DFT results

baddeleyite-type hafnium oxide, iron at an interstitial site (Feᵢ), charge 0, spin 1, about C1 symmetry, nucleus: O with 3 Hf at 2.06 to 2.18 Å, 2.52 Å from the atom with the most spin / DFT-HSE06 / spin-up minus spin-down p occupation in the atom's PAW sphere 0.018 electrons
α-quartz silica, hydrogen–germanium complex (Hᵢ–Ge_{Si}), charge 0, spin 1/2, about C1 symmetry, nucleus: O with 1 Si at 1.62 Å and 1 Ge at 1.80 Å, 1.8 Å from the atom with the most spin / DFT-HSE06 (remark: this charge is never the stable one) / spin-up minus spin-down p occupation in the atom's PAW sphere 0.089 electrons